alpha-germanium was studied in vdW-DF-cx, where its density of states within about 0.4 eV of the Fermi energy equals 0.061 states/eV per atom.

CrB-type nickel monoboride was studied in SCAN, where its calculated E_gap equals 0.0 eV. In experiments on it, the band gap is 0 eV (metallic, no gap).

tetragonal Mg4Ga2N in No. 141 was studied in r2SCAN+D4, where its density of states within about 0.4 eV of the Fermi energy equals 0.140 states/eV per atom.

Neutral H at an interstitial site (H_i) in tetragonal Tl2HgSiSe4 in No. 121 (32-atom cell) was studied in BEEF-vdW, where its calculated widest DOS gap near the Fermi level EF equals 1.024 eV and its calculated E_LUMO − E_HOMO equals 0.000 eV.

Within LDA, Pb at the Ga position (Pb_Ga) in hexagonal Mg2RhGa in No. 194 (1 in 8) is found to have a density of states within about 0.4 eV of the Fermi energy of 0.520 states/eV per atom.

A nanosheet of monoclinic diindium trisulfide (In2S3) in No. 8 (1 layer) was studied in HSE06+D3, where its energy of cleavage equals 0.2 J/m2.

Within HSE, a (010) slab of orthorhombic HfSn2GeO8 in No. 65 (10.0 Å film) is found to have a calculated minimum vertical band gap of 3.097 eV.

Within r²SCAN, a neutral Se-on-Ga antisite (Se_Ga) (next to 1 Ga, 1 S and 2 Se) in a sheet of Ga2SeS (32-atom cell) is found to have a vertical distance between the top and bottom atoms of 5.406 Å, an average outward displacement of the defect's nearest neighbors of 0.220 Å and a greatest distance moved by any host atom of 0.620 Å.

Within HSE, a neutral Al-on-Ni antisite (Al_Ni) (6-fold site) in rhombohedral Ni2CuAl5 in No. 160 (32-atom cell) is found to have a density of states within about 0.4 eV of the Fermi energy of 0.326 states/eV per atom.

Within LDA, a (110) slab of tetragonal BaSr4Zn in No. 123 (8.5 Å film) is found to have a surface energy per unit area of 0.7 J/m2.

Within AM05, Rh at the Ta position (Rh_Ta) in orthorhombic lanthanum orthotantalate (25% Rh) is found to have a total spin moment per cell of 1.999 Bohr magnetons and a largest local magnetic moment (spin contribution) of 0.958 Bohr magnetons.

Within LDA, a (100) slab of tetragonal LaRhPdP2 in No. 129 (6.3 Å film) is found to have a density of states within about 0.2 eV of the Fermi energy of 0.630 states/eV per atom.